At the HSE06 + spin-orbit coupling level, holes in La2Te4O11 (C2/c) shows a (PF/τ)_max (300 K) of 5.4 ×10¹⁰ W/(m K² s), a (PF/τ)_max (600 K) of 8.9 ×10¹⁰ W/(m K² s) and a (PF/τ)_max (900 K) of 11 ×10¹⁰ W/(m K² s).
At the r²SCAN + spin-orbit coupling level, conduction electrons in monoclinic SrZrSi2O7 (P21/c) (remark: The electrons are so heavy that they may hop rather than move in bands, which the calculation assumes) shows a (PF/τ)_max (600 K) of 4.5 ×10¹⁰ W/(m K² s) and a (PF/τ)_max (900 K) of 4.2 ×10¹⁰ W/(m K² s).